Task: estimate the r²SCAN-D4//ωB97X-D3(BJ) result for the gas-phase insertion MoH2Cp2 + SiH2 → MoH(SiH3)Cp2 (remark: the same calculation in ωB97M-V missed its lab check on activation energies).
Answer: enthalpy of the singlet transition state relative to the separated reactants at 298 K -106.5 kJ mol⁻¹

Q: What does PBE0-D3(BJ) give for the gas-phase reaction SiMe3(NHiPr) → SiMe3(NH2) + propene (remark: not checked against measurements)?
A: The ΔH‡_298K for a single step is 280.0 kJ mol⁻¹ and the one-step entropy change on activation at 298 K and 1 bar is -7 J/(mol K).

Task: estimate the CCSD(T)//PBE0-D3(BJ) result for the gas-phase reaction Sc(OMe)3 → ScH(OMe)2 + HCHO (remark: not checked against measurements; the saddle lies below the separated products).
Answer: ΔH‡_298K for a single step 180.7 kJ mol⁻¹

Q: What does CCSD(T)//ωB97X-D3(BJ) give for the gas-phase protolysis SiH2Cl2 + CH3OH → SiH2ClOCH3 + HCl (remark: the same calculation in ωB97M-V missed its lab check on activation energies; part of the path wasn't followed, so the barrier may be higher)?
A: The enthalpy of the singlet transition state relative to the separated reactants at 298 K is 40.2 kJ mol⁻¹.

Q: What does r²SCAN-D4//PBE0-D3(BJ) give for the gas-phase reaction InH2Et → InH + C2H6 (remark: not checked against measurements)?
A: The ΔH‡_298K for a single step is 207.9 kJ mol⁻¹.

Task: estimate the PBE0-D3(BJ)//ωB97X-D3(BJ) result for the gas-phase reaction Si(CH3)2(N(CH3)2)2 + Si(OH)(OSiH3)3 → Si(OH)(CH3)2(N(CH3)2) + Si(OSiH3)3(N(CH3)2) (second reactant: a molecular model of a lone silanol; surface modeled: silica) (remark: not checked against measurements).
Answer: enthalpy of the singlet transition state relative to the separated reactants at 298 K 69.4 kJ mol⁻¹

Q: What does PBE0-D3(BJ) give for the gas-phase reaction W(O)HF3 → WOF2 + HF (remark: not checked against measurements)?
A: The ΔH‡_298K for a single step is 218.0 kJ mol⁻¹ and the one-step entropy change on activation at 298 K and 1 bar is 12 J/(mol K).

Q: What does r²SCAN-D4//PBE0-D3(BJ) give for the gas-phase reaction ZnCl2 + HF → ZnFCl + HCl (remark: not checked against measurements; the saddle lies below the separated products; the barrier from the reactants' complex may be much higher)?
A: The one-step activation enthalpy at 298 K relative to the separated reactants is 19.2 kJ mol⁻¹.

Q: What does CCSD(T)//PBE0-D3(BJ) give for the gas-phase reaction SiMe3(nPr) → SiHMe3 + propene (remark: not checked against measurements)?
A: The ΔH‡_298K for a single step is 361.3 kJ mol⁻¹.

Q: What does PBE0-D3(BJ) give for the gas-phase reaction AlH2(iPr) → AlH + C3H8 (remark: not checked against measurements)?
A: The ΔH‡_298K for a single step is 214.1 kJ mol⁻¹ and the one-step entropy change on activation at 298 K and 1 bar is -16 J/(mol K).

Task: estimate the r²SCAN-D4//ωB97X-D3(BJ) result for the silylation channel of the gas-phase B(CH3)3 + Si2H6 reaction leading to CH3B(CH3)SiH3 + SiH3CH3 (remark: not checked against measurements).
Answer: enthalpy of the singlet transition state relative to the separated reactants at 298 K 156.6 kJ mol⁻¹

Q: What does optB88-vdW//PBE0-D3(BJ) give for the gas-phase reaction SiCl3OCH(CH2N(CH3)2)(CH3) → CH3CHCHN(CH3)CH3 + SiCl3OH (remark: the same calculation in ωB97M-V missed its lab check on main-group barriers)?
A: The activation enthalpy ΔH‡ at 298 K, one step is 197.4 kJ mol⁻¹.